compound  case  method  initial-state Bader charge of Ge (no core hole) [e]  Bader charge on core-ionised Ge, counting the hole's positive charge [e]
bare Ge(100), with buckled dimers (p(2×2))  surface Ge atom (bonded to 3 Ge, and to C of the adsorbate; 0.5 Å below the adsorbate-free surface's top heavy atom) beside intact adsorbed acetylacetone (enol), coverage 0.78 per nm²  r2SCAN on r2SCAN+rVV10 geometries  0.32  -0.02